## Ca8Sb5Te (space group I-4)
HSE results
DOS within ~0.4 eV of E_F: 0.411 states/eV per atom